Within HISS, a (010) slab of triclinic CaSn2S5 in P-1 (12.8 Å film) is found to have a calculated smallest direct gap of 2.241 eV.